Simulation summary

Compound & Case & Method & Remark & Si 2p CLS vs. the same atom with the defect absent [eV] & Si 2p binding-energy shift excluding final-state screening, vs. the same atom with no defect [eV] & Final-state term of ΔE$_{B}$(Si 2p) relative to the same atom in the defect-free model [eV] \\
\hline
SiO2 on Si0.5Ge0.5(001) strained to Si & Si atom (bonded to 3 O at 1.63 to 1.65 Å and 1 Si at 2.41 Å; 1.5 Å from the defect's centre; 1.3 Å into the amorphous SiO2 from the interface) at an O vacancy (charge 0; 2.7 Å into the amorphous SiO2 from the interface) in a stack & PBEsol ΔSCF on HSE06 geometries & atoms' shifts narrowly missed their lab check; one small model of the interface; the alloy is an ordered stand-in; the frozen core made Si's shifts 12% too large in test molecules & -0.60 & -0.18 & -0.42 \\